Computed values

HfTa2TiN2 (Pm) / DFT (PBEsol) / lowest zone-centre optic mode frequency (negative when imaginary): 129.1 cm-1 / electron-phonon coupling constant λ: 0.253 / conduction-electron mean free path at room temperature: 7.532 nm
B2 NiMn (Pm-3m), -1.6% uniaxial strain along [110] / r2SCAN meta-GGA / lowest zone-centre optic mode frequency (negative when imaginary): 257.3 cm-1
RbTlCuAuI4 (C2), +1% uniaxial strain along [100] / PET-OMat-S (machine-learned potential) / lowest zone-centre optic mode frequency (negative when imaginary): 16.87 cm-1
ZnSnBi2 (I-42d), -0.75% uniaxial strain along [001] / DFT (PBEsol) / lowest zone-centre optic mode frequency (negative when imaginary): 24.33 cm-1
LaAuTe (P4/nmm) / DFT (PBEsol) / lowest zone-centre optic mode frequency (negative when imaginary): 29.08 cm-1
Mg2Ni4AsP3 (Amm2) / DFT (PBEsol) / lowest zone-centre optic mode frequency (negative when imaginary): 71.73 cm-1
ZrTaW2Si2 (Fmm2) / PET-OMat-S (machine-learned potential) / lowest zone-centre optic mode frequency (negative when imaginary): 89.11 cm-1
α-diplatinum silicide, -2.4% biaxial strain in the (100) plane / HSE06 hybrid DFT / lowest zone-centre optic mode frequency (negative when imaginary): 158.8 cm-1
ZrRhNiCu (Pmmm), +1.5% uniaxial strain along [001] / PET-OMAD-S (machine-learned potential) / lowest zone-centre optic mode frequency (negative when imaginary): 144.9 cm-1
RuSi (Pnma), on the lattice of NiSi / DFT (PBEsol) / lowest zone-centre optic mode frequency (negative when imaginary): 144.2 cm-1
Ca3CdO4 (Pmmm), -1.5% biaxial strain in the (001) plane, other dimensions held / DFT (PBEsol) / lowest zone-centre optic mode frequency (negative when imaginary): 110.7 cm-1 / mean clamped-ion dielectric constant: 4.344 / static refractive index n(0) averaged over directions: 2.084
CsZnAs (P-6m2) / DFT-LDA / lowest zone-centre optic mode frequency (negative when imaginary): 69.51 cm-1
CuPt7Ge2 (Cm) / DFT (PBEsol) / lowest zone-centre optic mode frequency (negative when imaginary): 47.32 cm-1
AlSe (R-3m) / r2SCAN+D3(BJ) / lowest zone-centre optic mode frequency (negative when imaginary): 67.01 cm-1 / mean κ_lat (T = 300 K): 17.34 W/m-K / κ_lat ⊥ c at room temperature: 24.99 W/m-K / lattice thermal conductivity parallel to c (300 K): 2.028 W/m-K / average κ_L at room temperature (isotopically pure): 18.89 W/m-K
rock salt baria (Fm-3m), +1.6% uniaxial strain along [001] / DFT (PBEsol) / lowest zone-centre optic mode frequency (negative when imaginary): -53.20 cm-1
CdZn5S3Se3 (P3m1) / DFT (PBEsol) / lowest zone-centre optic mode frequency (negative when imaginary): 31.29 cm-1
Sr2BeSb2 (Cmc21) / PET-OMat-S (machine-learned potential) / lowest zone-centre optic mode frequency (negative when imaginary): 46.80 cm-1
dicobalt carbide (Pnnm), +2.4% uniaxial strain along [100], other dimensions held / HSE06 hybrid DFT / lowest zone-centre optic mode frequency (negative when imaginary): 123.0 cm-1
Hf5TiS6 (P-62m) / HSE06 hybrid DFT / lowest zone-centre optic mode frequency (negative when imaginary): 133.0 cm-1
NbRuNiAl (I-4m2), at 8 GPa / DFT (PBEsol) / lowest zone-centre optic mode frequency (negative when imaginary): 169.6 cm-1
Ti3TaN2 (Imm2) / DFT (PBEsol) / lowest zone-centre optic mode frequency (negative when imaginary): 163.6 cm-1
CuSn2 (Fm-3m), on the lattice of IrSn2 / vdW-DF-cx / lowest zone-centre optic mode frequency (negative when imaginary): 121.3 cm-1
TiOsTl2 (F-43m) / SevenNet-l3i5 (machine-learned potential) / lowest zone-centre optic mode frequency (negative when imaginary): -44.49 cm-1
BaPtCd3 (I4mm), on the lattice of BaPtIn3 / r2SCAN meta-GGA / lowest zone-centre optic mode frequency (negative when imaginary): 36.42 cm-1